Simulation summary

HSE06 on r2SCAN geometries run on low-density a-InGaZnO4 model with ρ = 5.53 g·cm⁻³, Zn atom (bonded to 4 O; to 5 O without the defect; 3.45 Å from the defect) at interstitial H (charge -1; as H on metal; nearest metals Zn at 1.7 Å, Zn at 1.7 Å, Ga at 3.3 Å, Zn at 3.5 Å and In at 3.7 Å) (remark: such values missed their lab check; a learned potential made the glass; usually not the lowest form at this charge) finished: C_Q (e²qQ/h) of ⁶⁷Zn = -24.8 MHz
PBEsol ΔSCF on r2SCAN+rVV10 geometries run on CH3-terminated amorphous SiO2 (4.1 Si-CH3 nm⁻²), surface Si atom (bonded to 2 O and 2 C; 1.8 Å below the surface's top heavy atom) (remark: its lab check passed, but had no case like this; one small patch, and a learned potential made the glass) finished: Si 2p3/2 binding energy (referenced to the vacuum level, calibrated to one measured line) = 106.53 eV, silicon 2p3/2 core-electron binding energy shift (ΔCEBE) from the same level in the substrate = -1.30 eV